## intermetallic TaNiGa in Imma
r2SCAN results
magnetic moment: 0.08 μB per atom

## Ba2PbTiO6 in R-3m
r2SCAN results
formation energy: -2.64 eV per atom